Computed values

Q: What does DD-PBE0 on HSE06 geometries give for oxygen replacing carbon paired with a silicon vacancy (O_C–V_Si) in 4H-SiC (4H polytype, charge +1, spin 3/2, on the hexagonal site of C and the quasi-cubic site of Si, about Cs symmetry, nucleus: C with 4 Si at 1.88 to 1.90 Å, 2.9 Å from the atom with the most spin, mean of 3 alike) (remark: a state with opposed spins is lower; not HSE06's ground state)?
A: The isotropic ¹³C hyperfine coupling constant is 6.79 MHz, the ¹³C anisotropic hyperfine parameter b (A∥ = a + 2b) is 1.79 MHz and the spin-up minus spin-down electron count in the atom's Voronoi cell is 0.048 electrons.